When an interfacial As dangling bond backed by two Ga and one Al, with F added, in Al2O3 on As-terminated GaAs(001) (1.0 Å into the GaAs from interface 2, the lower As-terminated (001) face of GaAs against Al2O3) is calculated with TASK (remark: one site in one model; shallow levels aren't counted; a lower structure may be missing; the passivant doesn't stay bonded at the defect; includes a wider rearrangement of the stack; the defect moves or rebonds away from this site), the stable charge state at the VBM of GaAs is -1 e and the stable defect charge state at E_F = E_C of GaAs is -2 e.